Computed values

| compound | symmetry | functional | formation energy from the elements [eV per atom] |
|---|---|---|---|
| CaPt<sub>3</sub>B | P4mm | r2SCAN meta-GGA | -0.78 |